Simulation summary

1. β-Ga2O3 in C2/m, S on O's site next to interstitial H, on the O site with 3 Ga neighbours at a mean 1.91 Å, net spin 1 μB at charge +2 and 0 μB at charge +1: DFT (r2SCAN) (remark: one charge is never the lowest (negative U); the pair isn't bound at some charges; such energies were too low in their lab check) Eem for electron capture at q = +2 (vertical, if radiative) 2.08 eV
2. diamond cubic Si, Sn_Si-Zn_Si complex, total spin moment of 1 μB in the -1 charge state and 0 μB in the -2 charge state: hybrid DFT (HSE06) (remark: such energies were too low in their lab check) Eem for electron capture at q = -1 (vertical, if radiative) 0.05 eV, vertical absorption energy for exciting an electron from the defect at charge -2 to the conduction band 0.33 eV, vertical transition energy for radiative hole capture, initial charge state -2 0.80 eV, vertical photoionization energy for hole emission from charge state -1 1.08 eV